First-principles data

crystal  symmetry  method  remark  formation energy from the elements [eV per atom]
Pt₂Co₂SiGe₃  Pm, #6  DFT (LDA)  doubtful: it includes the strain energy of another functional's geometry  -0.51
MgZnGa₄O₈  F4̄3m, #216  DFT-PBE  doubtful: it includes the strain energy of another functional's geometry  -1.93